crystal  functional  remark  substitutional impurity formation energy (μ_As set by gaseous AsH3 minus 3/2 H2, μ_Mo by bulk solid Mo) [eV]  segregation energy relative to the equivalent site 4.0 Å below the surface (negative if this site is favored) [eV]
As substituting for one Mo atom in the outermost plane of stepped Mo(321)  RPBE on rescaled rev-vdW-DF2 geometries  the same calculation in rev-vdW-DF2 missed its lab check on pure metals  -2.76  -2.96